DFT results

formula; space group; functional; R(450 nm) [%]; R(550 nm) [%]; R(633 nm) [%]; R(650 nm) [%]
Hf5GaSb3; P63/mcm; r²SCAN; 46; 54; 56; 57
V6PtAu; Pm-3; r²SCAN; 61; 65; 66; 66
CaMn4O8; R-3m; r2SCAN+U; 24; 17; 16; 17
LaPtAl5; P4/mmm; r²SCAN; 53; 51; 51; 51
Ta3AsTe3; P63/m; r²SCAN; 36; 36; 37; 39
Pd4Zn; Fdd2; r²SCAN; 58; 62; 62; 62
LaMg4Al2; Cmmm; r²SCAN; 68; 65; 69; 70
Sr2Cu4InSn3; P-4m2; r²SCAN; 40; 55; 62; 62
Ti8Pt3Ag; P4/mmm; r²SCAN; 57; 62; 62; 61
La2MgSi2; P4/mbm; r²SCAN; 51; 51; 52; 51
LiLaSn2; Cmcm; r²SCAN; 50; 47; 49; 50
La2Rh3InGe4; P-4m2; r²SCAN; 44; 44; 43; 44
Ta4RuRh5; P-1; r²SCAN; 56; 57; 57; 57
EuAgSeF; P4/nmm; r²SCAN; 22; 21; 18; 17
TlSr4Al2O9; I4/mmm; r²SCAN; 11; 7; 13; 12
ordered Hf0.5Zr0.5Al3; I4mm; r²SCAN; 57; 58; 60; 60